Pd3CuZn [No. 63] / r2SCAN meta-GGA / permittivity at 633 nm (ε1): -7.7 / permittivity at 633 nm (ε2): 17
La2ScPt3Al4 [No. 115] / r2SCAN meta-GGA / permittivity at 633 nm (ε1): -5.2 / permittivity at 633 nm (ε2): 16
La2Ni3GaSi4 [No. 115] / r2SCAN meta-GGA / permittivity at 633 nm (ε1): 2.8 / permittivity at 633 nm (ε2): 17
Rh2SiSb [No. 26] / r2SCAN meta-GGA / permittivity at 633 nm (ε1): 15 / permittivity at 633 nm (ε2): 18
Sc6CP2S3 [C2/m] / r2SCAN meta-GGA / permittivity at 633 nm (ε1): 8.8 / permittivity at 633 nm (ε2): 3.2
HfCoPdZn [No. 216] / r2SCAN meta-GGA / permittivity at 633 nm (ε1): 0.87 / permittivity at 633 nm (ε2): 17
MgPd4Sn5 [No. 12] / r2SCAN meta-GGA / permittivity at 633 nm (ε1): -9.6 / permittivity at 633 nm (ε2): 23
Sr2MgAg3In4 [No. 115] / r2SCAN meta-GGA / permittivity at 633 nm (ε1): -13 / permittivity at 633 nm (ε2): 8.2
yttrium disilicide [No. 191] / r2SCAN meta-GGA / permittivity at 633 nm (ε1): -19 / permittivity at 633 nm (ε2): 23
Ni5Ga2Si [I4/mmm] / r2SCAN meta-GGA / permittivity at 633 nm (ε1): -8.9 / permittivity at 633 nm (ε2): 18
Zr2NiIr [No. 38] / r2SCAN meta-GGA / permittivity at 633 nm (ε1): -0.57 / permittivity at 633 nm (ε2): 22
Mg6Pd2Au [No. 136] / r2SCAN meta-GGA / permittivity at 633 nm (ε1): -17 / permittivity at 633 nm (ε2): 12
ZrW5Mo6 [Immm] / r2SCAN meta-GGA / permittivity at 633 nm (ε1): -1.9 / permittivity at 633 nm (ε2): 24
ZrWAl [No. 74] / r2SCAN meta-GGA / permittivity at 633 nm (ε1): -4.5 / permittivity at 633 nm (ε2): 24
Ba2Ir2In3Sn [No. 8] / r2SCAN meta-GGA / permittivity at 633 nm (ε1): -2.8 / permittivity at 633 nm (ε2): 13
CaCu4As2 [No. 166] / r2SCAN meta-GGA / permittivity at 633 nm (ε1): 9.7 / permittivity at 633 nm (ε2): 22
NbTe4 [P4/mcc] / r2SCAN+rVV10 / permittivity at 633 nm (ε1): 11 / permittivity at 633 nm (ε2): 16
Zr2NbB6 [P6/mmm] / r2SCAN meta-GGA / permittivity at 633 nm (ε1): 1.6 / permittivity at 633 nm (ε2): 15
Th3Pt4Al4 [Immm] / r2SCAN meta-GGA / permittivity at 633 nm (ε1): 1.9 / permittivity at 633 nm (ε2): 18
La6AsP2S3 [No. 12] / r2SCAN+rVV10 / permittivity at 633 nm (ε1): 4.6 / permittivity at 633 nm (ε2): 0.85
MgPd2Au8 [Immm] / r2SCAN meta-GGA / permittivity at 633 nm (ε1): -6.3 / permittivity at 633 nm (ε2): 13
La2GaAs [No. 63] / r2SCAN+rVV10 / permittivity at 633 nm (ε1): 8.3 / permittivity at 633 nm (ε2): 12
VRh6Ir2 [No. 12] / r2SCAN meta-GGA / permittivity at 633 nm (ε1): -24 / permittivity at 633 nm (ε2): 42
La3RhTe2 [I4/mmm] / r2SCAN+rVV10 / permittivity at 633 nm (ε1): 7.7 / permittivity at 633 nm (ε2): 4.5
SrCuS2 [No. 129] / r2SCAN meta-GGA / permittivity at 633 nm (ε1): 2.2 / permittivity at 633 nm (ε2): 2.0
ZrAu2Zn [No. 225] / r2SCAN meta-GGA / permittivity at 633 nm (ε1): 0.35 / permittivity at 633 nm (ε2): 14
Ti4CN3 [No. 221] / r2SCAN meta-GGA / permittivity at 633 nm (ε1): -4.2 / permittivity at 633 nm (ε2): 4.6
Sc2Hf3Al [No. 65] / r2SCAN meta-GGA / permittivity at 633 nm (ε1): -6.9 / permittivity at 633 nm (ε2): 17
SrPdAl4 [Cmcm] / r2SCAN meta-GGA / permittivity at 633 nm (ε1): -8.2 / permittivity at 633 nm (ε2): 23
HfTa3C4 [No. 221] / r2SCAN meta-GGA / permittivity at 633 nm (ε1): -6.2 / permittivity at 633 nm (ε2): 6.7
K3Cd4F12 [No. 204] / r2SCAN meta-GGA / permittivity at 633 nm (ε1): 0.88 / permittivity at 633 nm (ε2): 0.40
Ca3ScZr2As6 [C2/m] / r2SCAN meta-GGA / permittivity at 633 nm (ε1): 3.6 / permittivity at 633 nm (ε2): 13